[DFT-PBE] cadmium tin nitride (CdSnN2) (space group R3m, no. 160) (remark: doubtful: it includes the strain energy of another functional's geometry): formation enthalpy = 0.40 eV per atom
[DFT-PBE] Ta2C (space group Fd-3m): formation enthalpy = -0.50 eV per atom [measured: Ta2C (hexagonal, P-3m1): formation enthalpy = -213.4 kJ/mol (298 K)]
[DFT-PBE] Sn3N4 (space group I-43d): formation enthalpy = 0.36 eV per atom
[r2SCAN+rVV10] PdPtFeMn (space group Pmmm, no. 47) (remark: doubtful: it includes the strain energy of another functional's geometry): formation enthalpy = -0.37 eV per atom
[PET-OMat-S (machine-learned potential)] In2PAs (space group R3m, no. 160): formation enthalpy = -0.23 eV per atom
[r2SCAN+rVV10] Pb3TeO6 (space group Cmcm, no. 63): formation enthalpy = -1.12 eV per atom
[DFT (LDA)] MgCdTe2 (space group P3m1, no. 156): formation enthalpy = -0.60 eV per atom
[DFT-r2SCAN] HfZrGe2Si2 (space group C2, no. 5) (remark: doubtful: it includes the strain energy of another functional's geometry): formation enthalpy = -0.48 eV per atom
[DFT-PBE] Sn3Ge4Te7 (space group C2/m, no. 12): formation enthalpy = -0.16 eV per atom
[PBE+U] AlFeMg4O7 (space group P63/mmc, no. 194): formation enthalpy = -2.82 eV per atom
[PBE+D3(BJ)] GaSb3STe5 (space group R3m): formation enthalpy = -0.15 eV per atom
[DFT-PBEsol] Al5As3Sb2 (space group Imm2, no. 44) (remark: doubtful: it includes the strain energy of another functional's geometry): formation enthalpy = -0.28 eV per atom
[vdW-DF-cx] SnGe2Te3 (space group Immm, no. 71): formation enthalpy = -0.20 eV per atom
[DFT-PBE] InSc2YN4 (space group I-4m2, no. 119): formation enthalpy = -1.25 eV per atom
[rSCAN] MoTaSe4 (space group P2/m, no. 10) (remark: doubtful: it includes the strain energy of another functional's geometry): formation enthalpy = -0.70 eV per atom
[DFT (LDA)] Pb3SnF10 (space group Pmmm) (remark: doubtful: it includes the strain energy of another functional's geometry): formation enthalpy = -2.46 eV per atom